crystal  symmetry  case  functional  remark  isotropic hyperfine coupling constant of ¹⁷⁷Hf [MHz]  axial part (A∥ − A_iso)/2 of the ¹⁷⁷Hf hyperfine tensor [MHz]
polar orthorhombic hafnia  Pca21, no. 29  V_O-Y_Hf complex, charge 0, spin 1/2, on the O site with 3 Hf at a mean 2.10 Å, about C1 symmetry, nucleus: Hf with 7 O at 2.04 to 2.26 Å, 3.51 Å from the atom with the most spin  PBEsol on HSE06 geometries  hardly checked against measurements for such a metal; the electron may be partly the host's own; the orbital term is left out, and may be large; the isotropic part lacks core polarization  23.2  0.61
ordered Hf0.5Zr0.5O2  Pc, no. 7  Ta_Hf-Al_Zr complex, polar orthorhombic phase, Hf and Zr in alternate (001) planes, charge -1, spin 1/2, about C1 symmetry, nucleus: Hf with 7 O at 2.04 to 2.25 Å, 3.49 Å from the atom with the most spin  DD-PBE0 on HSE06 geometries  hardly checked against measurements for such a metal; the isotropic part lacks core polarization  18.1  0.46